crystal  symmetry  method  result
Ag$_3$Li$_2$NaSb$_2$  No. 156  r²SCAN  crystal density 5.941 g cm⁻³; mean nearest-neighbour distance 2.801 Å; lattice parameter a 4.754 Å; c 8.626 Å; average distance from Na to its 11 nearest neighbors 3.182 Å; average distance from Ag to its 11 nearest neighbors 3.026 Å
BrClH$_2$Na$_4$O$_2$  No. 6  SevenNet-l3i5 (machine-learned potential)  bulk modulus 24 GPa
Ge$_2$Ti  No. 139  SevenNet-0 (machine-learned potential)  ΔH$_f$ -0.34 eV/atom
MoW$_5$  No. 65  HISS  V/N 15.7 Å³ per atom